addition channel of the gas-phase MoO₂Cl₂ + HCOOH reaction leading to MoO(HCOO)(OH)Cl₂ / PW6B95-D3(BJ)//ωB97X-D3(BJ) (remark: not checked against measurements) / reaction enthalpy at 298 K: 1.4 kJ/mol
6-atom Zn cluster on the Ag(111) surface, lowest in energy among the heaped or upright isomers / r2SCAN+rVV10 / shortest Zn-Zn distance within the cluster: 2.49 Å / shortest distance to a surface Ag atom: 2.57 Å / net Bader charge on the cluster: 0.66 e / net Hirshfeld spin moment on the cluster: 0.0 μB / adhesion energy against the free cluster frozen in this shape (positive if bound): 6.57 eV
decomposition of surface-bound SiBrCl₃ to surface-bound SiBrCl₂ and Cl on Si-terminated ZrSi₂(021) (c < a < b) / rev-vdW-DF2 (remark: not checked against measurements) / reaction energy (each species adsorbed separately): -1.71 eV
wurtzite GaN (P6₃mc), lithium atom occupying a gallium lattice site complexed with a manganese atom occupying a gallium lattice site, charge +1, spin 1/2, about Cs symmetry, nucleus: N with 3 Ga at 1.94 Å, 5.13 Å from the atom with the most spin / HSE06 hybrid DFT (remark: the ground state is unsure; may not be the lowest state of this charge; may be spin-contaminated) / principal ¹⁴N hyperfine value (smallest in size): 7.86 MHz / principal ¹⁴N hyperfine value (middle in size): 7.91 MHz / principal ¹⁴N hyperfine value (largest in size): -101 MHz / core-polarization part of the isotropic ¹⁴N hyperfine coupling: 36.9 MHz
gas-phase dissociative ionization e⁻ + YEt2(OH) → YEt2 + OH⁺ + 2 e⁻ / PBE0-D3(BJ)//ωB97X-D3(BJ) (remark: not checked against measurements) / thermochemical threshold energy at 0 K: 18.30 eV
reaction Ir(hfac)(CO)₂* → Ir(CF₃C(O)CC(CF₃)O)(CO)₂* + H* on Ir(111) precovered with 5.6 CO per nm², 1.61 nm² cell, hfac: hexafluoroacetylacetonate / optB88-vdW//rev-vdW-DF2 (remark: the same calculation in rev-vdW-DF2 missed its lab check on clean surfaces' barriers; it binds differently on the clean surface) / energy of the transition state less that on the clean surface, both relative to the gas: 0.94 eV
interstitially incorporated W in amorphous LaAlO₃, lowest-energy site per supercell, averaged over supercells / HSE06 on r2SCAN geometries (remark: not checked against measurements; a learned potential made the glass) / transition level above valence band (+6/+5): 2.37 eV / transition level above valence band (+5/+4): 2.59 eV / transition level above valence band (+4/+3): 3.22 eV / transition level above valence band (+3/+2): 3.49 eV / transition level above valence band (+2/+1): 3.90 eV / transition level above valence band (+1/0): 3.95 eV
gas-phase dissociative ionization e⁻ + Pt(vtms)(CO)2 → Pt(vtms)(CO) + CO⁺ + 2 e⁻, vtms: vinyltrimethylsilane / B2GP-PLYP-D3(BJ)//ωB97X-D3(BJ) (remark: not checked against measurements) / thermochemical threshold energy at 0 K: 15.41 eV